First-principles data

compound; symmetry; system; experimental value; theory; result
cubic zinc telluride; -; temperature: 300; thermal conductivity 0.18 W/(cm K) (cubic, 300 K); r²SCAN+rVV10; c-axis κ_lat at 300 K from first-principles Boltzmann transport (r²SCAN) 20.56 W/m-K
ordered Mg0.75Cd0.25Te; No. 215; temperature: 300; -; r²SCAN+rVV10; c-axis κ_lat at 300 K from first-principles Boltzmann transport (r²SCAN) 6.66 W/m-K
CuAu-ordered Ga0.5Al0.5As; No. 115; temperature: 300; Ga0.5Al0.5As (alloy, F-43m): thermal conductivity 11 W/(m K) (alloy); r2SCAN; c-axis κ_lat at 300 K from first-principles Boltzmann transport (r²SCAN) 38.75 W/m-K
AgMg2InSe4; Pmn21; temperature: 300; -; r2SCAN; c-axis κ_lat at 300 K from first-principles Boltzmann transport (r²SCAN) 2.19 W/m-K
Cd2ZnSe2S; Imm2; temperature: 300; -; r²SCAN+rVV10; c-axis κ_lat at 300 K from first-principles Boltzmann transport (r²SCAN) 5.77 W/m-K
Zn3In2Te6; C2; temperature: 300; -; r²SCAN+rVV10; c-axis κ_lat at 300 K from first-principles Boltzmann transport (r²SCAN) 3.88 W/m-K
HgZn3Te4; I-42m; temperature: 300; -; r2SCAN; "c-axis κ_lat at 300 K from first-principles Boltzmann transport (r²SCAN) 2.61 W/m-K; increase in κ_L from natural abundance to isotopically pure at 300 K in r2SCAN 1.4 %"